Computed values

## wurtzite BN, (10-10) slab, 11.0 Å film
PW91 results
ionization potential: 6.50 eV

## delafossite CuRhO2 in R-3m, (10-10) surface, 4.4 Å film
DFT-PBEsol results
mean distance to the nearest neighbour: 1.839 Å
distance between the film's outermost nuclei: 3.259 Å
shortest distance between two atoms: 1.752 Å

## Sc6NiTe2 in P31m, Br substituting for Te, 1 in 6
DFT (r2SCAN) results
remark: doubtful: it includes the strain energy of another functional's geometry
substitution energy: 1.02 eV

## BP in P63/mmc, sheet, 5 layers
hybrid DFT (HSE06) results
ionization potential: 5.46 eV

## InScN2 in R-3m, (11-20) slab, 4.9 Å film
DFT-PBEsol results
surface energy: 2.36 J/m2

## Li2TaNbO6 in R-3, Mo substituting for Nb, 1 in 4
DFT-PBE results
remark: doubtful
substitution energy: 3.10 eV

## 4H-SnS2, isolated sheet, 1 layer
PBE0@PBE results
electron affinity: 4.60 eV
experiment: SnS2 (P-3m1): electron affinity = 4.24 eV

## NiPd in R-3m, (11-20) slab, 5.4 Å film
DFT-PBE results
magnetic moment: 0.57 μB/atom

## WTa in Ama2
DFT-PBEsol results
density of states within about 0.4 eV of the Fermi level: 0.871 states/eV per atom

## LaB6 in Pm-3m, (111) slab, 4.8 Å film
DFT (r2SCAN) results
ionization potential: 4.13 eV

## WNbS2Se2 in P3m1, Cl at the Se position (next to 3 Nb), 25% Cl
PBE+D3(BJ) results
density of states within about 0.4 eV of the Fermi level: 0.198 states/eV per atom

## TiZrO4 in Pmn21, (100) slab, 3.9 Å film
DFT-PBEsol results
electron affinity: 3.37 eV

## SeS in C2, neutral Se-on-S antisite defect (site 2 of 2), 24-atom cell, S-rich
PET-MAD-S 1.6 (machine-learned potential) results
remark: doubtful: it relaxed to a cell whose proportions differ from the given one's by over 8%
formation energy: -0.11 eV

## SnPb2Se2Te in Imm2, (100) slab, 4.4 Å film
DFT-PBEsol results
mean distance to the nearest neighbour: 2.810 Å
distance between the film's outermost nuclei: 2.385 Å
shortest distance between two atoms: 2.726 Å

## WMo2O9 in Cmmm
PET-OMat-S (machine-learned potential) results
volume: 15.3 Å³/atom

## MoSi2-type Al2Fe in I4/mmm, (001) slab, 12.7 Å film
PET-OMAD-S+D3(BJ) (machine-learned potential) results
surface energy: 1.97 J/m2